First-principles data

According to HSE06 hybrid DFT, BaRhCoSn2 (No. 129) has a computed band gap of 0.0 eV.

At the DFT (PBEsol) level, SrAg3Al2 (P6/mmm) shows a bulk modulus of 77 GPa.

According to DD-r2SCANH, Mg4HfSiO8 (No. 156) has an onset of strong absorption (10 per μm) of 8.777 eV, a reflectance at 589 nm of 5.859 %, a refractive index at 589 nm of 1.639, an extinction coefficient at 589 nm of 0.000, a refractive index at 193 nm of 1.778 and an extinction coefficient at 193 nm of 0.000.

At the r2SCAN+SOC level, Hf2GaC (No. 160) (at 4 GPa) shows a mean Fermi velocity of 6.328 10⁵ m/s.